PtAu6Zn10 in P-31m
functional: r²SCAN
average Bader volume of Pt: 21.0 Å^3
average Bader volume of Au: 20.8 Å^3
average Bader volume of Zn: 12.2 Å^3